First-principles data

| compound | symmetry | system | method | result |
|---|---|---|---|---|
| HgAg3 | Pm-3m | (111) surface, 7.1 Å film | SevenNet-0 (machine-learned potential) | surface energy 0.52 J/m² |
| GeSiCSn | R3m | B substituting for Si, 1 in 7 | DFT (PBEsol) | lattice constant a 3.677 Å; lattice constant c 18.33 Å; mean distance from the doped site to its nearest neighbour 1.610 Å; change in volume per atom -3.009 % |